crystal  symmetry  functional  remark  total magnetic moment per atom [μ_B/atom]
SrTa2Sb2O9  Fmm2, #42  DFT (r2SCAN)  -  0.00
Sr3Ga3N5  C2/c, #15  DFT (r2SCAN)  -  0.00
Pr24Mg7In  P4/mmm, #123  DFT (r2SCAN)  4f moments left out  0.00
Zr3TaSe8  P-3m1, #164  r²SCAN+D4  -  0.00
CuMnGaS3  Cm, #8  r²SCAN+rVV10  -  0.00
BaS3  P-421m  r²SCAN+rVV10  -  0.00
CaAl2Si2-type BaCd2As2  -  r²SCANh  -  0.00
Li2Ni3AlO6  C2, #5  r²SCAN+U  -  0.00
Cu(NH3)2(C2N3)2  P21/c, #14  r²SCAN+rVV10  the magnetic order is undecided  0.05
wurtzite-stannite Ag2HgSnS4  -  HSE06+D3  -  0.00
CaHfS3  Pnma, #62  DFT (r2SCAN)  -  0.00
GaZr4Se8  R-3m  DFT (r2SCAN)  -  0.00
SrBe2N2  I4/mcm, #140  hybrid DFT (HSE06)  -  0.00
Sc5NS4  Immm, #71  r²SCAN+rVV10  -  0.00
Sc2Rh3Ga  P-3m1  DFT (r2SCAN)  -  0.00
K2Mo2O7  P-1  hybrid DFT (HSE06)  -  0.00